Ni2AlO2(BO3) (Pbam): theory against experiment

Density. Calculations give 4.87 g/cm³ with r²SCAN+U. Experiment gives 4.65 g/cm³ (X-ray density, X-ray diffraction).